1. GaN, manganese at the gallium position, charge 0, spin 2, about C3v symmetry, nucleus: N with 1 Mn at 1.91 Å and 3 Ga at 1.97 to 1.98 Å, 1.91 Å from the atom with the most spin: PBEsol on HSE06 geometries a_iso(¹⁴N) -2.39 MHz, b(¹⁴N) in A∥ = a + 2b -1.18 MHz, ¹⁴N nuclear quadrupole coupling constant 0.64 MHz, Voronoi spin population of the atom -0.014 electrons
2. β-Si3N4 in P63/m, complex of the nitrogen vacancy and boron at the silicon position, charge -1, spin 1/2, on the N site with 3 Si at a mean 1.73 Å, about Cs symmetry, nucleus: N with 3 Si at 1.71 to 1.78 Å, 1.78 Å from the atom with the most spin: DD-PBE0 on HSE06 geometries (remark: this charge is never the stable one) a_iso(¹⁴N) 17.1 MHz, b(¹⁴N) in A∥ = a + 2b 1.04 MHz, ¹⁴N nuclear quadrupole coupling constant -2.33 MHz, Voronoi spin population of the atom 0.024 electrons
3. AlN, complex of hydrogen at an interstitial site and oxygen at the nitrogen position, charge +1, spin 1/2, about Cs symmetry, nucleus: N with 4 Al at 1.89 to 1.92 Å and 1 H at 2.14 Å, 2.14 Å from the atom with the most spin: PBEsol on HSE06 geometries (remark: this charge is never the stable one) a_iso(¹⁴N) 7.26 MHz, b(¹⁴N) in A∥ = a + 2b 2.83 MHz, ¹⁴N nuclear quadrupole coupling constant 0.22 MHz, Voronoi spin population of the atom 0.052 electrons
4. Si2N2O in Cmc21, silicon–oxygen divacancy, charge -1, spin 1/2, about C1 symmetry, nucleus: N with 2 Si at 1.69 Å, with the most spin: r2SCAN on HSE06 geometries (remark: in a test radical the isotropic part was over 25% off the all-electron value) a_iso(¹⁴N) 68.6 MHz, b(¹⁴N) in A∥ = a + 2b 35.0 MHz